First-principles data

GGA-PBEsol run on Y2Ge (P31m, no. 157), Al at the Ge position (Al_Ge) (site 2 of 2), on 1 of 9 sublattice sites finished: substitution energy = 1.37 eV
GGA-PBEsol run on Sc5CoGa4 (P4/mmm, no. 123), (110)-oriented surface, 4.5 Å slab finished: net moment = 0.00 μB per atom
HSE run on In5AlN5As (P1), neutral O interstitial, 24-atom cell finished: density of states within about 0.4 eV of the Fermi level = 0.046 states/eV per atom
HSE06+BSE run on ordered Cs0.5Rb0.5HCl2 (I422, no. 97) finished: binding energy of the lowest direct exciton = 1.027 eV, energy of the lowest bright exciton = 5.582 eV, refractive index at 589 nm with excitons = 1.738
r2SCAN+D3(BJ)-ATM+SOC run on LaIrRhAs2 (P4/nmm), (100) surface, 8.6 Å film finished: density of states within about 0.2 eV of the Fermi level = 0.494 states/eV per atom
r²SCAN run on Sc2ZrNi4Si4 (Immm) finished: density of states within about 0.4 eV of the Fermi level = 0.488 states/eV per atom
PET-OMat-S (machine-learned potential) run on Ta4C5 (I4/m, no. 87) finished: energy of formation = -0.23 eV per atom
r²SCAN run on Ba4Al (I4/m, no. 87) finished: density of states within about 0.4 eV of the Fermi level = 1.005 states/eV per atom
r2SCAN+D3(BJ)-ATM run on Mo2C (dimolybdenum carbide) (P-31m, no. 162), Cu at the Mo position (Cu_Mo), on 1 of 18 sublattice sites finished: density of states within about 0.4 eV of the Fermi level = 0.546 states/eV per atom
HSE run on Pb2Sn2HgS5 (Cm, no. 8), (010)-oriented surface, 8.3 Å slab finished: calculated band gap = 1.99 eV
r²SCAN run on AgZnInSe3 (Cm), (010) surface, 8.3 Å film finished: ionization potential = 5.81 eV
r²SCAN run on CaRhGa3 (I4mm, no. 107), (100)-oriented surface, 8.4 Å slab finished: surface energy = 1.01 J/m²
r2SCAN+SOC run on Pt2CuGa (I4/mmm, no. 139), neutral Cu antisite on the Pt site (Cu_Pt), 32-atom host supercell, chemical potentials taken from the elemental phases finished: defect formation energy = 0.69 eV
GGA-PBEsol run on RuIr2Co2 (R-3m, no. 166) finished: energy of formation = 0.12 eV per atom
GGA-PBEsol run on Mg6MnGa2, (10-10) film, about 14 Å thick (on the ordered crystal's own axes), with Sn for the outermost Ga finished: work function = 3.95 eV
GGA-PBEsol run on Mg3Y3AgCuZn (P-6), neutral Ag-on-Y antisite, 27-atom cell finished: density of states within about 0.4 eV of the Fermi level = 0.782 states/eV per atom
TASK run on ordered GaP0.5Sb0.25As0.25 (Pm, no. 6) finished: hole mass (harmonic mean over directions) = 0.218 m_e
PET-OMat-S (machine-learned potential) run on CoNi3Cu2 (P4mm, no. 99) finished: lowest optical phonon at the zone centre (negative if imaginary) = 97.13 cm⁻¹
GGA-PBEsol run on ordered Zr2Se0.5S0.5 (C2/m, no. 12) finished: energy of formation = -1.04 eV per atom
HSE run on Pb2CdSTe2 (P-3m1, no. 164), (11-20)-oriented surface, 6.5 Å slab finished: calculated band gap = 1.03 eV
CHGNet 0.3.0 (machine-learned potential) run on ScPd2In2 (P-3m1, no. 164) finished: volume = 20.5 Å³ per atom
HSE run on Y3RuO7 (C222_1, no. 20), Lu at the Y position (Lu_Y) (6-fold site), on 1 of 12 sublattice sites (remark: not the ground state) finished: calculated widest gap near the Fermi level = 2.118 eV, calculated gap between filled and empty levels = 2.118 eV, net spin moment of the cell = 12 μB, largest spin moment on one atom = 1.860 μB
HSE run on Pb2Sn2Se3Te (Amm2) finished: hole mass (harmonic mean over directions) = 0.115 m_e
MGGAC run on ZrNi3Si2 (P6/mmm, no. 191), Hf at the Zr position (Hf_Zr), on 1 of 6 sublattice sites finished: density of states within about 0.4 eV of the Fermi level = 0.464 states/eV per atom, spin polarisation near the Fermi level = -5.67 %, net spin moment of the cell = 10.45 μB, largest spin moment on one atom = 0.402 μB